Computed values

Crystal; Symmetry; Theory; Result
Ca₃ZnAl₃; C2/m, No. 12; DFT (r2SCAN); "NN Al–Al separation 2.62 Å; first-neighbor distance r(Zn–Al) 2.62 Å; first-neighbor distance r(Ca–Al) 3.16 Å"
Gd₃Cu₂CmO₈; P4mm, No. 99; r²SCAN+U; "first-neighbor distance r(Cu–O) 1.95 Å; first-neighbor distance r(Gd–O) 2.28 Å; shortest Cm–O bond length 2.31 Å"
RbClO2; Cmcm; DFT (r2SCAN); "first-neighbor distance r(Cl–O) 1.57 Å; first-neighbor distance r(Rb–O) 2.95 Å"
ScTiCuZn; F4̄3m, No. 216; DFT (r2SCAN); "first-neighbor distance r(Sc–Cu) 2.77 Å; first-neighbor distance r(Ti–Cu) 2.77 Å; first-neighbor distance r(Ti–Zn) 2.77 Å"
SrMgRhZn; R3m, No. 160; DFT (r2SCAN); "first-neighbor distance r(Rh–Zn) 2.54 Å; first-neighbor distance r(Mg–Rh) 2.70 Å; first-neighbor distance r(Sr–Mg) 3.22 Å"
Ir₂PtB₂; I4/mmm, No. 139; DFT (r2SCAN); "NN B–B separation 2.01 Å; first-neighbor distance r(Ir–B) 2.12 Å; NN Pt–Pt separation 2.84 Å"
Na₃Tl₃PdBr₈; C2/m, No. 12; r²SCAN+rVV10; "first-neighbor distance r(Pd–Br) 2.46 Å; first-neighbor distance r(Na–Br) 2.89 Å; first-neighbor distance r(Tl–Br) 3.24 Å"
Ir4PtIn5; P4/mmm; DFT (r2SCAN); "first-neighbor distance r(Ir–In) 2.79 Å; first-neighbor distance r(Pt–In) 2.88 Å"